DFT results

| formula | space group | functional | magnetic polarization (J = μ_0M) from r2SCAN [T] |
|---|---|---|---|
| FeIr₃ | Pmm2 | r2SCAN | 0.00 |
| HfMn₅Ni | I4mm | r2SCAN | 0.53 |
| CrWF₆ | R-3 | r2SCAN | 0.00 |
| Cs₂FeAuF₆ | Fm-3m | r2SCAN | 0.00 |